DFT results

PBEsol on rescaled r²SCAN geometries predicts that an isolated 0.45 nm thick (110) slab of MoSi2 (I4/mmm, no. 139) (2 atomic layers) (remark: this method missed its lab check on elements' work functions) has a WF of 4.21 eV.
RPBE//r²SCAN+rVV10 predicts that the Mo(100) surface carrying 15.2 adsorbed sulfur atoms per nm², with no termination before adsorption (0.79 nm² cell) (remark: a rebuilt layer, which a real surface needn't reach; r2SCAN+rVV10 missed its lab check on level shifts; r2SCAN+rVV10's magnetism here may be an artefact) has a work function (WF) of 5.00 eV and a Δφ vs. the unmodified surface of 1.10 eV.
RPBE on rescaled r²SCAN geometries gives a freestanding 0.46-nm-diameter nanowire oriented along the [2-1-10] direction of VSi2 (P6_222, no. 180) (6 atoms per repeat, as V2Si4) (remark: this method missed its lab check on elements' work functions; counted from a Fermi level inside its gap) a WF of 4.40 eV.
PBEsol on rescaled r²SCAN geometries gives a free-standing 1.21 nm thick (100) film of NbAs (I41md) (7 atomic layers) (remark: this method missed its lab check on elements' work functions) a WF of 4.61 eV.
RPBE on rescaled r²SCAN geometries predicts that a freestanding 1.19-nm-diameter nanowire oriented along the [111] direction of W (Im-3m, no. 229) (19 atoms per repeat) (remark: this method missed its lab check on elements' work functions) has a WF of 4.43 eV.
r²SCAN on rescaled PBEsol geometries predicts that an isolated 0.69 nm thick (100) slab of Co (Fm-3m, no. 225) (4 atomic layers) (remark: this method missed its lab check on elements' work functions) has a WF of 4.32 eV.
r2SCAN gives a freestanding 1.84-nm-diameter nanowire oriented along the [100] direction of RhAl (Pm-3m, no. 221) (60 atoms per repeat, as Al30Rh30) (remark: this method missed its lab check on elements' work functions) a WF of 4.18 eV.
RPBE//r²SCAN+rVV10 gives the Al(100) surface carrying 9.4 adsorbed hydrogen atoms per nm², with no termination before adsorption (1.27 nm² cell) (remark: r2SCAN+rVV10 missed its lab check on level shifts) a work function (WF) of 4.13 eV and a Δφ vs. the unmodified surface of -0.10 eV.